Computed values

| crystal | space group | system | theory | remark | result |
|---|---|---|---|---|---|
| hydroxylated monoclinic HfO2(-111), with 2.3 terminal OH and 2.3 bridging OH per nm² | - | reaction O-H* + SnBr4 → O-SnBr3* + HBr (first ligand exchange), 1.31 nm² cell | transition-state theory on r²SCAN+rVV10 | this method missed its lab check on barriers; a lower path may exist; the products lie above the transition state | common logarithm of the barrier-crossing rate constant in s⁻¹, starting from an intermediate, T = 100 °C -1.2; common logarithm of the barrier-crossing rate constant in s⁻¹, starting from an intermediate, T = 200 °C 1.8; common logarithm of the barrier-crossing rate constant in s⁻¹, starting from an intermediate, T = 300 °C 3.7; common logarithm of the barrier-crossing rate constant in s⁻¹, starting from an intermediate, T = 400 °C 5.1 |
| InP | F-43m | interstitial Cu at the perfect screw dislocation, Burgers vector 1/2⟨110⟩, line along ⟨110⟩, core structure: glide set, reconstructed with a double period, one defect per 16.7 Å of line | r²SCAN | this method missed its lab check in Si; the core shifts or is rebuilt, so it depends on the defects' spacing | dislocation binding energy for a Fermi level 0.25 eV above the valence band maximum, positive if attractive 0.86 eV; dislocation binding energy for a Fermi level 0.93 eV above the valence band maximum, positive if attractive 1.07 eV |
| chromium impurity at the CSL Σ5 (310)[001] symmetric tilt boundary in fcc iridium | - | one segregated atom for every 0.94 nm² of boundary | r²SCAN | not checked against measurements | surface segregation energy from a substitutional site in bulk Ir, solute at its most stable site on either fracture surface (negative if bound) -0.25 eV |
| SiO2(101) (α-cristobalite, 4.9 single silanols/nm²) | - | reaction O-GeCl3* + NH3 → O-GeCl2(NH2)* + HCl (co-reactant's ligand exchange; following O-H* + GeCl4 → O-GeCl3* + HCl; the grafted Ge is bonded to one O of the surface), cell area 1.63 nm² | r²SCAN+rVV10 | - | TS bond length of the new Ge-N bond 1.87 angstrom; TS bond length of the new H-O bond 1.18 angstrom; TS bond length of the new H-Cl bond 1.59 angstrom; TS bond length of the scissile N-H bond 1.31 angstrom; TS bond length of the scissile O-H bond 1.17 angstrom; TS bond length of the scissile Ge-Cl bond 4.00 angstrom |
| 4-atom niobium cluster on the (111) surface of silver | - | energetically preferred 3D or upright adsorption geometry | r²SCAN+rVV10 | - | shortest Nb-Nb bond length in the cluster 2.52 angstrom; nearest-neighbour distance to surface Ag 2.81 angstrom; q_B(cluster) 1.13 e; net spin magnetisation of the cluster by Hirshfeld partitioning 0.0 Bohr magnetons; adhesion energy from a single-point free-cluster reference at the supported geometry (positive if bound) 5.81 eV |
| ZrN | Fm-3m, no. 225 | K impurity, rich limits from the elemental reference phases or the onset of spontaneous vacancy formation, neglecting secondary compound phases | RPBE on r²SCAN geometries | the same calculation in r2SCAN missed its lab check | activation energy for Zr-vacancy-mediated diffusion at equilibrium under Zr-rich conditions, referenced to the most stable site 5.85 eV; equilibrium activation energy for diffusion by the Zr vacancy mechanism, relative to its most stable site (N-rich limit) 3.88 eV |
| the aqueous oxidation of the Si-H bond of SiH3-H by H2O2 with HCl | - | 3 further explicit waters, etchant at 1 mol/L, its parts already together, one-step oxidation | ωB97M-V/C-PCM//B3LYP-D4 | this method missed its lab check | free energy of the pre-reaction complex with respect to the isolated reactants at 25 °C 31.3 kJ/mol; Gibbs energy barrier ΔG‡ from separated reactants, new Si-O and H-O bonds, cleaved Si-H and O-O bonds and H transfer, 25 °C 151.6 kJ/mol; ΔG of the product complex vs. separated reactants (25 °C) -411.6 kJ/mol |
| V2N | P-31m, no. 162 | vacancy-assisted Fe migration, on the V sublattice, in a pair with one V vacancy | PBEsol on r²SCAN geometries | not checked against measurements; activation energies built on it missed their lab check | migration energy in the (001) plane 2.54 eV; upper-bound activation energy for migration in three dimensions 2.78 eV; highest saddle-point energy for solute jumps, relative to the most stable solute–vacancy pair 2.19 eV |
| HfZrO4 | Pc | Ta on Hf's site next to interstitial H, polar orthorhombic phase, Hf and Zr in alternate (001) planes, charge -1, spin 1/2, about C1 symmetry, nucleus: H with 1 Ta at 1.82 Å, 1 Zr at 2.02 Å and 1 Hf at 2.44 Å, part of the defect, 1.82 Å from the atom with the most spin | HSE | - | ¹H A-tensor principal component of least magnitude -9.22 MHz; intermediate-magnitude principal value of the ¹H hyperfine tensor -27.9 MHz; largest-magnitude principal value of the ¹H hyperfine tensor -37.6 MHz |
| formation of MoI* and NH* from Mo(NH)I* on the Mo/N-terminated (001) facet of β-phase Mo2N | - | - | r²SCAN+rVV10//rev-vdW-DF2 | this method puts whole depositions too far uphill; the program warned about an electronic state | surface reaction energy ΔE, each adsorbate in its own cell 0.59 eV |
| cubic Y2O3 | Ia-3, no. 206 | N replacing O paired with an O vacancy (N_O–V_O), charge 0, spin 1/2, about C1 symmetry, nucleus: Y with 5 O at 2.18 to 2.27 Å, 4.21 Å from the atom with the most spin | DD-PBE0 on HSE06 geometries | hardly checked against measurements for such a metal; the orbital term is left out, and may be large; the isotropic part lacks core polarization | isotropic HFCC of ⁸⁹Y -54.8 MHz; ⁸⁹Y dipolar hyperfine coupling constant T (A∥ = A_iso + 2T) -5.90 MHz |
| SrO | Fm-3m, no. 225 | (110) face, optimized 1×1 slab, 16.4 Å thick, cut between layers with spacing d = 1.82 Å, Sr + O termination at both top and bottom | r²SCAN | may be a surface state | energy to raise an electron from the highest filled state to the vacuum level 3.28 eV |
| gaseous TeCl(OSiMe3) | - | name: chloro(trimethylsiloxo)tellurium | binary-encounter-Bethe (BEB) theory on Hartree-Fock orbitals with an ωB97M-V threshold | not checked against measurements | energy of the electron-impact ionisation cross-section maximum 70 eV |
| argutite (GeO2) | - | vanadium replacing Ge, total spin moment of 1 μB in the 0 charge state and 2 μB in the -1 charge state | HISS | - | mass-weighted atomic displacement between the relaxed 0 and -1 charge states 0.92 amu^½ Å; largest shift in atomic position between the relaxed 0 and -1 charge states 0.07 angstrom |
| layered hexagonal phase of AlN containing calcium at 8.33% and hafnium at 8.33% of the cation sites, constrained to stay flat | - | epitaxial constraint: wurtzite-phase (0001), biaxial strain +2%, single quasirandom configuration, Al40Ca4Hf4N48 | GGA-PBEsol | not checked against measurements | a 3.275 angstrom; unit-cell parameter c 4.427 angstrom |
| rhombohedral perovskite LaAlO3 | - | Cu interstitial defect (Cu_i) | r²SCAN with HSE06 band edges | a lower state may be missing; less sure for a partly filled d or f shell; r2SCAN misplaces the host's 4f levels; the host's gap may be too narrow | E(3+/2+) - E_VBM 0.94 eV; E_CBM - E(3+/2+) 4.38 eV; E(2+/+) - E_VBM 2.34 eV; E_CBM - E(2+/+) 2.98 eV |
| cleavage of adsorbed cyclo[CH(SiI)CHCHCHCH] into adsorbed cyclopentadienyl and adsorbed SiI on the Si-terminated Mo5Si3(110) surface | - | - | harmonic transition-state theory on RPBE//rev-vdW-DF2 | a bond is so stretched that an adsorbate may be little more than its pieces; the barrier may be far too high, as the path may not begin at the reactant's lowest pose | log10(k_f/s⁻¹) at 200 °C 9.7; log10(k_f/s⁻¹) at 300 °C 10.5; log10(k_f/s⁻¹) at 400 °C 11.0 |
| wurtzite AlN | P63mc | Y on Al's site next to interstitial N, in its lowest form at each charge | DD-r²SCAN | not checked against measurements | V_rel (q = 0) 21.6 Å3; slope of the defect formation energy versus biaxial strain in the (001) plane (tensile positive) for charge state 0 -638 meV/%; strain sensitivity of the defect formation energy under [100] uniaxial tensile stress, signed minimum over orientations (q = 0) -241 meV/%; rate of change of the formation energy with uniaxial-stress tensile strain along [100], q = 0, highest value over orientations -220 meV/% |
| interstitial oxygen near the interface between HfO2 and Si(001) | - | 0.9 Å into the Si from interface 2, lower (001) face of Si against HfO2, bonded to 2 Si at charge 0 and to 2 Si at charge -2 | HISS | one site in one model; one charge is only metastable; its rebonding leaves an atom further out short of a bond; the defect moves or rebonds away from this site; the same calculation in HSE06 missed its lab check | E(-1/-2) − E_V, with E_V of Si -0.38 eV |
| ligand redistribution WH2Br3(g) + SiH4(g) → WH3Br2(g) + SiH3Br(g) | - | - | transition-state theory with Eckart tunneling on ωB97M-V//ωB97X-D3(BJ) | not checked against measurements; strong spin-orbit coupling is left out | log₁₀ of the rate coefficient in cm³ molecule⁻¹ s⁻¹ at 100 °C in the high-pressure limit -23.1; log₁₀ of the rate coefficient in cm³ molecule⁻¹ s⁻¹ at 200 °C in the high-pressure limit -21.1; log₁₀ of the rate coefficient in cm³ molecule⁻¹ s⁻¹ at 300 °C in the high-pressure limit -19.9; log₁₀ of the rate coefficient in cm³ molecule⁻¹ s⁻¹ at 400 °C in the high-pressure limit -18.9 |
| amorphous gallium-zinc oxide (5:1 Ga:Zn) | - | O atom (bonded to 3 Ga; 3.07 Å from the defect) at an O vacancy holding one H (charge -1; as H on metal; the missing O was bonded to 3 Ga; nearest metals Ga at 1.5 Å, Ga at 1.5 Å, Ga at 1.8 Å, Ga at 3.3 Å and Ga at 3.5 Å) | LAK on r²SCAN geometries | such values missed their lab check; a learned potential made the glass; metals trap two of the electrons | ¹⁷O quadrupolar coupling constant C_Q 5.47 MHz |
| (CH3)2NNH2 adsorbed on Ru(0001) precovered with 11.8 F per nm² | - | 1.02 nm² cell | r²SCAN+rVV10//rev-vdW-DF2 | the same calculation in rev-vdW-DF2 missed its lab check on clean surfaces | E_ads (negative if bound) -2.29 eV; adsorption energy penalty vs. the clean surface (positive = weaker binding) -0.23 eV |
| amorphous Ga-Zn oxide (Ga:Zn = 1:1) | - | O atom (bonded to 2 Ga and 2 Zn; 3.56 Å from the defect) at an O vacancy holding two H (charge +2; as one H on metal and a hydroxyl; the missing O was bonded to 2 Ga and 1 Zn; nearest metals Ga at 1.7 Å, Ga at 1.9 Å, Zn at 2.3 Å, Zn at 2.7 Å and Ga at 3.4 Å) | HSE06 on r²SCAN geometries | such values missed their lab check; a learned potential made the glass | ¹⁷O quadrupolar coupling constant C_Q 2.12 MHz |
| non-crystalline In–Ga–Zn oxide with [In]:[Ga]:[Zn] = 1:4:1 | - | Ga atom (bonded to 4 O; 3.65 Å from the defect) at interstitial H (charge +1; as a hydroxyl; nearest metals Ga at 2.4 Å, Ga at 2.4 Å, Ga at 2.7 Å, In at 3.1 Å and Ga at 3.1 Å) | LAK on r²SCAN geometries | such values missed their lab check; a learned potential made the glass | ⁷¹Ga NMR quadrupolar coupling parameter C_Q 17.2 MHz |
| Rh atom dissolved interstitially in amorphous In2O3 | - | net charge +3, Fermi energy at midgap, cell average over ground-state sites | r²SCAN+rVV10 on r²SCAN geometries | not checked against measurements; a learned potential made the glass; charge or spin leaves the guest in some cells | formation energy in the Rh-rich limit (bulk Rh reference) -1.74 eV; solution energy with a gas-phase Rh atom as reference -7.52 eV |
| NiSi2 | Fm-3m, no. 225 | Ti replacing Si (Ti_Si) | r²SCAN | - | Bader charge on Ti 1.42 e; atomic magnetic moment of titanium 0 Bohr magnetons; Ω_rel 3.9 Å3; minimum Ti-Ni distance 2.41 angstrom; minimum Ti-Si distance 2.69 angstrom |
| beta-SiC | - | Ga replacing Si (Ga_Si), 3C polytype, charge 0, spin 1/2, about C3v symmetry, nucleus: Si with 4 C at 1.87 to 1.89 Å, 4.9 Å from the atom with the most spin, mean of 3 alike | HSE | - | local spin population from Voronoi analysis 0.007 electrons; p-projected spin magnetization within the atom's PAW sphere 0.005 electrons; atomic d spin population ρ_d (PAW sphere) 0.003 electrons |
| BF3 on F-terminated monoclinic ZrO2(-111), 18.0 F per nm² | - | molecularly adsorbed at 0.75 per nm² | ωB97M-V//r²SCAN+rVV10 | not checked against measurements; the surface is metastable, as it has a lower form; a bond of the surface opens | adsorption energy E_ads (negative = exothermic) -0.63 eV |
| ligand redistribution MoOCl4(g) + Ga(CH3)3(g) → MoO(CH3)Cl3(g) + Ga(CH3)2Cl(g) | - | - | ωB97M-V//ωB97X-D3(BJ) | not checked against measurements | enthalpic barrier at 298 K from infinitely separated reactants along the singlet reaction path -8.4 kJ/mol |
| rock-salt ZnO doped with 4.17 at.% Mn (cation basis) | - | zero stress, one Zn46Mn2O48 special quasirandom structure (SQS) | GGA-PBEsol | the same calculation in r2SCAN+rVV10 missed its lab check | total energy difference with respect to the wurtzite phase 214.5 meV per formula unit |
| (111)-oriented TiN with one NH on every N site of the next growth layer | - | F atom (in F4S, which has no bond to the surface; bonded to S; one of 2 alike) of reacted SF6 (split into F4S (with no bond to the surface) and 2 × F (on Ti)), 1.08 nm⁻² coverage | RPBE ΔSCF on r²SCAN+rVV10 geometries | not checked against measurements; an idealized termination; other products may be lower; a charge-transfer final state, so the main line may lie higher | BE(F 1s) + Φ(adsorbate-free surface) − BE(F 1s, F bonded to S in SF6 gas) -4.79 eV |
| bare Co(0001) | - | Co atom (bonded to 2 C, and to 4 Co of the surface) of intact adsorbed CoCp2, coverage 1.19 per nm² | r²SCAN ΔSCF on r²SCAN+rVV10 geometries | its lab check passed, but had no case like this; partly dissociated, with a bond stretched by over 18%; at best metastable, as a reacted form is lower; about the mean of a spin-split line; less sure for a transition metal in a compound | Co 2p3/2 binding energy shift relative to the substrate peak -0.47 eV; initial-state contribution to the substrate-referenced cobalt 2p3/2 binding-energy shift -0.30 eV; core-hole screening contribution to the Co 2p3/2 BE shift relative to the substrate signal -0.17 eV |